First-principles data

r2SCAN+U gives Fe7Si2O12 [C2/c] a density of states effective mass for electrons of 3.9 m_0, an effective density of states for electrons at T = 300 K of 1.9e+20 cm⁻³, an energy difference from the first conduction band to the next with the same spin of 0.00 eV, a ΔE from CBM to opposite-spin CBM of 1.24 eV, a hole effective mass of 3.9 m_0 and a density-of-states mass md* for holes of 2.3 m_0.
DFT (r2SCAN) gives La3Pt2Au3 [Cmcm] a density of states at the Fermi level of 0.49 per eV per atom.
DFT (r2SCAN) gives NbFeCoZn [F-43m] a plasma frequency of 2.44 eV, a root mean square (RMS) electron velocity on the Fermi surface of 2.59 ×10⁵ m/s and a ρ0 × λ of 23.2 ×10⁻¹⁶ Ω m².
DFT (r2SCAN) predicts that Ba3Cu2Sn4 [C2/m] has a density of states at the Fermi level of 0.61 per eV per atom.
DFT (r2SCAN) predicts that YScGa [P-62m] has a bandwidth of hyperbolic dispersion of 0.00 eV and a ⟨ε2^inter⟩ (800–2500 nm) of 25.
r2SCAN+rVV10 gives Ba3FeUS6 [R-3c] a main component Vzz of the EFG tensor at S of 2.46 ×10²¹ V/m², an EFG asymmetry parameter η at the S site of 0.58, a magnitude of e²qQ/h at the S site of 4.12 MHz and a highest-frequency S NQR line of 2.17 MHz.
DFT (r2SCAN) gives MgTiRhIn [F-43m] an electron effective mass m* of 1.30 m_0.
r2SCAN + spin-orbit coupling predicts that RbSrPO4 [Pnma] has a spin splitting ΔEVB of 0.00 meV, a linear-in-k valence-band spin-splitting parameter of 0.00 eV Å, a spin splitting of the conduction band of 0.00 meV and a conduction-band spin-splitting coefficient α of 0.00 eV Å.
DFT (r2SCAN) predicts that Mg2Ag3Ga2 [Immm] has a mean Bader basin volume V_Bader of Mg of 6.5 Å³, a mean Bader basin volume V_Bader of Ag of 23.1 Å³ and a mean Bader basin volume V_Bader of Ga of 21.8 Å³.
DFT (r2SCAN) predicts that K2RhS2 [Immm] has a conduction-band effective mass along a of 0.56 m_0, an electron effective mass me* along the c direction of 4.8 m_0 and a me* along b of 5.7 m_0.
hybrid DFT (HSE06) predicts that CaEuI4 [P2/m] has a calculated band gap Eg of 3.07 eV.
DFT (r2SCAN) predicts that the 121Sb Mössbauer spectrum of KMoSbO5 [P21/c] has a Sb Mössbauer isomer shift with respect to InSb of -3.86 mm/s, a quadrupolar coupling constant at the Sb nucleus of 16.96 mm/s, a main component Vzz of the EFG tensor at Sb of -38.7 ×10²¹ V/m² and an EFG asymmetry parameter η at the Sb site of 0.58.
r2SCAN+rVV10 gives KGdZnSe3 [Cmcm] an average spin moment ms per Gd site including the moments it induces of 7 μ_B.
DFT (r2SCAN) gives KCrO3F [P1] a r2SCAN-calculated gap in the absence of spin-orbit effects of 3.03 eV.
DFT (r2SCAN) predicts that LaMg2Au2Ge2 [R-3m] has an E_form of -0.64 eV/atom.
r2SCAN+U gives CaMn4O8 [C2/m] a density of states effective mass for electrons of 1.5 m_0, an effective density of states for electrons at T = 300 K of 4.7e+19 cm⁻³, an energy difference from the first conduction band to the next with the same spin of 0.05 eV, a ΔE from CBM to opposite-spin CBM of 0.62 eV, a hole effective mass of 1.9 m_0 and a density-of-states mass md* for holes of 1.6 m_0.